| formula | space group | method | result |
|---|---|---|---|
| C₁₅H₁₆BrNO₄ | P2₁ | r2SCAN+rVV10 | energy above the convex hull 192 meV per atom; E_coh 4.90 eV atom⁻¹; density 1.66 g/cm³ |
| SnBa₃S₄ | Pm-3m | r2SCAN+rVV10 | EFG Vzz (Ba) -0.78 ×10²¹ V/m²; EFG asymmetry parameter η at the Ba site 0.00; absolute value of eQV_zz/h at the barium nucleus 4.48 MHz; highest pure quadrupole resonance frequency of barium 2.24 MHz; EFG Vzz (Sn) 0.00 ×10²¹ V/m² |